r2SCAN run on Ga₇Al₂₄RuN₃₂ (Cm, No. 8) finished: formation energy = -1.30 eV per atom
r2SCAN+rVV10 run on Sn₄(CO₃)I₆·H₂O (P2₁/m, No. 11) finished: formation energy = -0.86 eV per atom
r2SCAN0 run on Ba₂₃Sr₈PdO₃₂ (Pmmm, No. 47), non-spin-polarized finished: formation energy = -2.67 eV per atom
r2SCAN+rVV10 run on L12 Ag₃Au finished: formation energy = -0.06 eV per atom